{"compound": "Si(100)-(2×1), with one Cl on each dimer atom", "system": "reaction Cl* + Hf(MeCp)2Me(OMe) → Me* + Hf(MeCp)2Cl(OMe) (Hf(MeCp)2Me(OMe) = methoxo(methyl)bis(methylcyclopentadienyl)hafnium), 1.18 nm² cell", "method": "r2SCAN+rVV10", "length of the new C-Si bond in the product [Å]": 1.87}